Calculated properties

HSE06 hybrid DFT run on regular C–O bond in the interfacial region of SiO2 on 4H-SiC(1-100), 0.4 Å into the amorphous SiO2 from interface 1, total charge 0, reaction: C-O + H2O → C-OH + H-O (remark: one path at one site in one model; may include a change elsewhere in the stack; more than one step, with one saddle converged; not checked against measurements) finished: energy of the transition state relative to the neutral site alone and H2O in the gas = 2.77 eV
RPBE run on oxygen vacancy near the a-Al2O3/a-SiO2 interface, 6.1 Å into the amorphous SiO2 from interface 1, total charge 0, reaction: among the atoms of Si-Si + H2O, a step that breaks O-H and forms Si-H (remark: one path at one site in one model; a more direct path may be much lower; may include a change elsewhere in the stack; the top is that of the reactants' approach, before the bond breaks; the bond breaks after this top; not checked against measurements) finished: energy of the transition state relative to the neutral site alone and H2O in the gas = -0.01 eV